1. OH on α-cristobalite SiO2 (101) with 4.9 OCH3 per square nanometre, coverage 0.61 per nm², intact: ωB97M-V//r²SCAN+rVV10 (remark: not checked against measurements; at best metastable, as a reacted form is lower in r2SCAN+rVV10) ΔE_ads (negative means binding) 0.11 eV
2. SiH4 adsorbed on Mo(321) with a precoverage of 3.6 N(CH3)2 nm⁻², 1.11 nm² cell: optB88-vdW//rev-vdW-DF2 (remark: the same calculation in rev-vdW-DF2 missed its lab check on clean surfaces; an adsorbed state may be short-lived; only a state on top of the layer, and a chemisorbed one may have been missed; it may split as it lands) binding energy to the surface (negative if bound) -0.26 eV